Relaxed structures from a DFT study of these cases:
- Ru in place of one Si atom in the top plane of the Si-terminated C49-TiSi2(021) surface; axes a < c < b
- Ru in place of one Si atom 0.3 Å below the Si-terminated C49-TiSi2(021) surface; axes a < c < b
- Ru in place of one Si atom 5.1 Å below the Si-terminated C49-TiSi2(021) surface; axes a < c < b
- Ru in place of one Si atom 5.4 Å below the Si-terminated C49-TiSi2(021) surface; axes a < c < b

They can include metastable forms, forms that only their symmetry keeps from distorting, and reference structures, such as a clean host or a free molecule. Many lattices were held, and may come from another functional. Learned potentials proposed many of the starting structures, and made any amorphous part.

A slab (1 Ru, 47 Si and 24 Ti atoms), relaxed in rev-vdW-DF2 with the first 24 atoms held:
72
Lattice="9.3262 0 0 -3.2944 8.7249 0 0 0 25.3" pbc="T T F"
Si 5.663 0.383 5.5
Si 7.674 3.291 5.5
Si 0.358 6.2 5.5
Si 3.088 2.163 5.871
Si 5.099 5.072 5.871
Si -2.217 7.98 5.871
Ti 8.273 0.728 6.526
Ti 0.958 3.636 6.526
Ti 2.968 6.545 6.526
Ti 5.544 2.615 6.798
Ti -1.771 5.523 6.798
Ti 0.239 8.431 6.798
Si 1.403 1.179 7.454
Si 3.414 4.087 7.454
Si 5.425 6.996 7.454
Si 6.144 0.051 7.824
Si 8.154 2.959 7.824
Si 0.839 5.868 7.824
Si 4.296 1.328 8.66
Si 6.307 4.237 8.66
Si -1.009 7.145 8.66
Si 9.037 0.2 9.031
Si 1.721 3.109 9.031
Si 3.732 6.017 9.031
Ti 6.914 1.666 9.703
Ti -0.4 4.576 9.703
Ti 1.614 7.481 9.703
Ti 2.171 0.648 10.002
Ti 4.186 3.553 10.002
Ti 6.197 6.462 10.002
Si 0.044 2.119 10.633
Si 2.06 5.023 10.641
Si 4.071 7.931 10.641
Si 4.777 0.996 10.983
Si 6.789 3.903 10.988
Si -0.528 6.812 10.983
Si 2.945 2.265 11.859
Si 4.953 5.173 11.853
Si -2.363 8.078 11.859
Si 7.668 1.151 12.232
Si 0.348 4.053 12.232
Si 2.376 6.954 12.241
Ti 5.541 2.606 12.842
Ti -1.764 5.529 12.842
Ti 0.254 8.421 12.816
Ti 0.8 1.596 13.138
Ti 2.83 4.497 13.17
Ti 4.835 7.397 13.169
Si 6.003 0.157 13.815
Si 7.983 3.078 13.84
Si 0.69 5.962 13.815
Si 3.456 1.854 14.175
Si 5.477 4.81 14.155
Si -1.798 7.745 14.175
Si 8.946 0.291 15.002
Si 1.604 3.161 15.002
Si 3.671 6.059 15.177
Si 1 7.905 15.429
Si 6.28 2.109 15.512
Si -1.039 5.013 15.512
Ti 2.126 0.679 16.022
Ti 4.12 3.537 15.964
Ti 6.189 6.529 15.964
Ti -0.542 2.524 16.294
Ti 1.462 5.416 16.253
Ti 3.492 8.353 16.253
Si 4.662 0.995 17.014
Si -0.568 6.92 17.014
Si 6.57 4.055 17.092
Si 9.126 0.074 17.333
Si 1.87 3.069 17.333
Ru 4.544 5.454 17.386

A slab (1 Ru, 47 Si and 24 Ti atoms), relaxed in rev-vdW-DF2 with the first 24 atoms held:
72
Lattice="9.3262 0 0 -3.2944 8.7249 0 0 0 25.3" pbc="T T F"
Si 5.663 0.383 5.5
Si 7.674 3.291 5.5
Si 0.358 6.2 5.5
Si 3.088 2.163 5.871
Si 5.099 5.072 5.871
Si -2.217 7.98 5.871
Ti 8.273 0.728 6.526
Ti 0.958 3.636 6.526
Ti 2.968 6.545 6.526
Ti 5.544 2.615 6.798
Ti -1.771 5.523 6.798
Ti 0.239 8.431 6.798
Si 1.403 1.179 7.454
Si 3.414 4.087 7.454
Si 5.425 6.996 7.454
Si 6.144 0.051 7.824
Si 8.154 2.959 7.824
Si 0.839 5.868 7.824
Si 4.296 1.328 8.66
Si 6.307 4.237 8.66
Si -1.009 7.145 8.66
Si 9.037 0.2 9.031
Si 1.721 3.109 9.031
Si 3.732 6.017 9.031
Ti 6.913 1.671 9.7
Ti -0.402 4.576 9.703
Ti 1.606 7.485 9.7
Ti 2.18 0.654 10.007
Ti 4.18 3.547 10.006
Ti 6.194 6.464 9.998
Si 0.057 2.119 10.642
Si 2.059 5.015 10.642
Si 4.062 7.938 10.622
Si 4.776 0.997 10.991
Si 6.787 3.9 10.985
Si -0.524 6.814 10.984
Si 4.957 5.17 11.847
Si -2.359 8.078 11.847
Si 2.986 2.234 11.937
Si 7.655 1.155 12.221
Si 0.36 4.049 12.241
Si 2.35 6.972 12.221
Ti -1.752 5.51 12.832
Ti 5.54 2.63 12.853
Ti 0.223 8.43 12.853
Ti 4.817 7.416 13.105
Ti 0.816 1.582 13.157
Ti 2.83 4.495 13.157
Si 5.973 0.169 13.805
Si 7.995 3.052 13.836
Si 0.696 5.984 13.836
Si 5.509 4.859 14.16
Si -1.872 7.671 14.16
Si 3.597 1.812 14.401
Si 8.868 0.252 14.975
Si 1.671 3.144 15.028
Si 3.624 6.157 14.975
Si 6.206 2.096 15.498
Si -0.983 4.978 15.484
Si 0.958 7.996 15.498
Ti 1.95 0.549 16.01
Ti 4.197 3.799 16.01
Ti 6.166 6.483 16.009
Ti 3.423 8.379 16.233
Ti -0.487 2.5 16.288
Ti 1.51 5.39 16.288
Ru 4.165 1.419 16.778
Si 6.736 3.953 17.025
Si -0.591 6.844 17.025
Si 9.044 0.086 17.313
Si 3.841 6.051 17.313
Si 2.048 2.883 17.373

A slab (1 Ru, 47 Si and 24 Ti atoms), relaxed in rev-vdW-DF2 with the first 24 atoms held:
72
Lattice="9.3262 0 0 -3.2944 8.7249 0 0 0 25.3" pbc="T T F"
Si 5.663 0.383 5.5
Si 7.674 3.291 5.5
Si 0.358 6.2 5.5
Si 3.088 2.163 5.871
Si 5.099 5.072 5.871
Si -2.217 7.98 5.871
Ti 8.273 0.728 6.526
Ti 0.958 3.636 6.526
Ti 2.968 6.545 6.526
Ti 5.544 2.615 6.798
Ti -1.771 5.523 6.798
Ti 0.239 8.431 6.798
Si 1.403 1.179 7.454
Si 3.414 4.087 7.454
Si 5.425 6.996 7.454
Si 6.144 0.051 7.824
Si 8.154 2.959 7.824
Si 0.839 5.868 7.824
Si 4.296 1.328 8.66
Si 6.307 4.237 8.66
Si -1.009 7.145 8.66
Si 9.037 0.2 9.031
Si 1.721 3.109 9.031
Si 3.732 6.017 9.031
Ti 6.919 1.664 9.551
Ti -0.414 4.605 9.682
Ti 1.577 7.486 9.682
Ti 2.17 0.655 9.992
Ti 4.182 3.557 9.999
Ti 6.185 6.464 9.992
Si 2.041 5.036 10.642
Si 0 2.11 10.668
Si 4.058 7.98 10.668
Si -0.572 6.843 10.994
Si 4.923 0.996 11.067
Si 6.839 3.768 11.067
Si -2.45 8.142 11.826
Si 2.983 2.241 11.871
Si 4.989 5.143 11.871
Ru 7.357 1.361 12.035
Si 0.314 4.075 12.219
Si 2.331 6.991 12.219
Ti -1.81 5.571 12.856
Ti 0.18 8.45 12.856
Ti 5.419 2.701 12.995
Ti 0.768 1.628 13.127
Ti 2.786 4.521 13.147
Ti 4.78 7.432 13.127
Si 6.001 0.222 13.783
Si 7.944 3.033 13.784
Si 0.643 6.003 13.798
Si 3.388 1.903 14.248
Si 5.449 4.884 14.248
Si -1.928 7.781 14.178
Si 8.795 0.368 14.941
Si 1.533 3.219 14.991
Si 3.562 6.154 14.991
Si -1.099 5.048 15.443
Si 0.921 7.97 15.443
Si 6.193 2.167 15.58
Ti 2.036 0.71 16.018
Ti 4.053 3.646 16.006
Ti 6.087 6.57 16.018
Ti -0.609 2.572 16.322
Ti 1.418 5.467 16.291
Ti 3.411 8.386 16.321
Si -0.659 6.904 17.017
Si 4.571 1.059 17.069
Si 6.657 4.075 17.069
Si 9.071 0.176 17.277
Si 1.769 3.078 17.314
Si 3.777 5.983 17.313

A slab (1 Ru, 47 Si and 24 Ti atoms), relaxed in rev-vdW-DF2 with the first 24 atoms held:
72
Lattice="9.3262 0 0 -3.2944 8.7249 0 0 0 25.3" pbc="T T F"
Si 5.663 0.383 5.5
Si 7.674 3.291 5.5
Si 0.358 6.2 5.5
Si 3.088 2.163 5.871
Si 5.099 5.072 5.871
Si -2.217 7.98 5.871
Ti 8.273 0.728 6.526
Ti 0.958 3.636 6.526
Ti 2.968 6.545 6.526
Ti 5.544 2.615 6.798
Ti -1.771 5.523 6.798
Ti 0.239 8.431 6.798
Si 1.403 1.179 7.454
Si 3.414 4.087 7.454
Si 5.425 6.996 7.454
Si 6.144 0.051 7.824
Si 8.154 2.959 7.824
Si 0.839 5.868 7.824
Si 4.296 1.328 8.66
Si 6.307 4.237 8.66
Si -1.009 7.145 8.66
Si 9.037 0.2 9.031
Si 1.721 3.109 9.031
Si 3.732 6.017 9.031
Ti 6.93 1.657 9.695
Ti -0.408 4.602 9.689
Ti 1.582 7.481 9.689
Ti 2.194 0.662 9.992
Ti 4.192 3.549 9.971
Ti 6.187 6.438 9.992
Si 2.043 5.035 10.619
Si 0.019 2.107 10.665
Si 4.068 7.963 10.665
Si 4.861 0.965 11.019
Si 6.846 3.836 11.019
Si -0.6 6.862 10.983
Si 3.023 2.279 11.839
Si 4.968 5.092 11.839
Si -2.529 8.196 11.83
Si 0.32 4.116 12.211
Si 2.294 6.971 12.211
Ru 7.981 0.93 12.409
Ti -1.823 5.57 12.832
Ti 0.177 8.463 12.832
Ti 5.563 2.601 12.874
Ti 0.946 1.744 13.147
Ti 2.787 4.521 13.132
Ti 4.734 7.224 13.147
Si 6.037 0.196 13.793
Si 7.981 3.008 13.793
Si 0.628 6.013 13.814
Si 3.481 1.947 14.217
Si 5.44 4.78 14.217
Si -1.888 7.753 14.169
Si 8.772 0.383 14.81
Si 1.617 3.257 15.042
Si 3.556 6.062 15.042
Si 6.24 2.134 15.503
Si -1.101 5.051 15.452
Si 0.917 7.971 15.452
Ti 2.018 0.736 15.941
Ti 6.057 6.577 15.941
Ti 4.096 3.615 16.057
Ti -0.571 2.597 16.318
Ti 1.389 5.487 16.306
Ti 3.4 8.342 16.318
Si 4.61 1.092 17.034
Si 6.639 4.026 17.033
Si -0.71 6.939 16.993
Si 9.055 0.187 17.172
Si 1.795 3.08 17.352
Si 3.785 5.957 17.352

A slab (1 Ru, 47 Si and 24 Ti atoms), relaxed in rev-vdW-DF2 with the first 24 atoms held:
72
Lattice="9.3262 0 0 -3.2944 8.7249 0 0 0 25.3" pbc="T T F"
Si 5.663 0.383 5.5
Si 7.674 3.291 5.5
Si 0.358 6.2 5.5
Si 3.088 2.163 5.871
Si 5.099 5.072 5.871
Si -2.217 7.98 5.871
Ti 8.273 0.728 6.526
Ti 0.958 3.636 6.526
Ti 2.968 6.545 6.526
Ti 5.544 2.615 6.798
Ti -1.771 5.523 6.798
Ti 0.239 8.431 6.798
Si 1.403 1.179 7.454
Si 3.414 4.087 7.454
Si 5.425 6.996 7.454
Si 6.144 0.051 7.824
Si 8.154 2.959 7.824
Si 0.839 5.868 7.824
Si 4.296 1.328 8.66
Si 6.307 4.237 8.66
Si -1.009 7.145 8.66
Si 9.037 0.2 9.031
Si 1.721 3.109 9.031
Si 3.732 6.017 9.031
Ti 6.914 1.667 9.709
Ti -0.426 4.615 9.714
Ti 1.564 7.494 9.714
Ti 2.237 0.682 9.959
Ti 4.171 3.564 10.007
Ti 6.184 6.391 9.959
Si 2.027 5.046 10.635
Si 0.065 2.083 10.665
Si 4.106 7.928 10.665
Si 4.772 1.014 10.997
Si 6.768 3.902 10.997
Si -0.737 6.957 11.01
Ru -2.745 8.344 11.672
Si 2.947 2.279 11.885
Si 4.941 5.163 11.886
Si 7.695 1.128 12.25
Si 0.311 4.093 12.234
Si 2.312 6.988 12.233
Ti -1.835 5.544 12.844
Ti 0.197 8.483 12.844
Ti 5.524 2.629 12.87
Ti 0.826 1.701 13.235
Ti 2.777 4.528 13.154
Ti 4.732 7.351 13.235
Si 5.975 0.173 13.832
Si 7.981 3.074 13.832
Si 0.616 6.022 13.811
Si -2.003 7.832 14.005
Si 3.451 1.933 14.235
Si 5.442 4.813 14.236
Si 8.869 0.316 15.039
Si 1.606 3.246 15.055
Si 3.562 6.075 15.055
Si 6.239 2.134 15.511
Si -1.096 5.065 15.462
Si 0.907 7.961 15.462
Ti 2.047 0.705 15.979
Ti 6.095 6.561 15.979
Ti 4.093 3.618 16.063
Ti -0.574 2.57 16.302
Ti 1.404 5.477 16.321
Ti 3.425 8.354 16.302
Si 4.629 1.075 17.044
Si 6.661 4.014 17.044
Si -0.701 6.932 17.006
Si 9.107 0.151 17.348
Si 1.798 3.062 17.363
Si 3.802 5.961 17.364
